Simulation summary

CHGNet 0.3.0 (machine-learned potential) run on CuGaS2 in P4/mmm, +2% uniaxial strain along [001] finished: strain energy per atom = 3.010 meV per atom, σ_uniaxial (tensile > 0) = 2.581 GPa
PBE0 run on ordered Zn0.5Hg0.5I2 in P-4m2 finished: calculated minimum direct band gap = 3.172 eV
vdW-DF-C09 run on SrCo2P2 in I4/mmm finished: density of states within about 0.2 eV of the Fermi energy = 0.742 states/eV per atom, degree of spin polarisation around E_F = 24.51 %, largest local spin magnetic moment μ_spin = 0.317 μB
DFT (LDA) run on Ti2N2O in Cmc2_1 (remark: doubtful: it includes the strain energy of another functional's geometry) finished: formation energy from the elements = -2.04 eV/atom
PBE0@PBE run on γ-triphosphorus pentanitride in Imm2, +1.2% (001) biaxial strain finished: calculated bandgap = 4.84 eV; vs measured: P3N5 (amorphous): optical gap 5.1 eV (film, approximate value)
PBE+U run on NaLa4CoO8 in Cmmm finished: average volume per atom = 13.9 Å^3/atom
DFT-PBEsol run on Sr2RuSnO6 in C2/m, uniaxially strained by -1% along [100] finished: density of states within about 0.2 eV of the Fermi energy = 0.485 states/eV per atom, degree of spin polarisation around E_F = -99.13 %, largest local spin magnetic moment μ_spin = 1.370 μB, strain energy per atom = 0.745 meV per atom, σ_uniaxial (tensile > 0) = -1.802 GPa
DFT-PBE run on HfZrTiN3 in Imm2 finished: longest Ti–X distance (X = first-shell neighbor) = 2.241 Å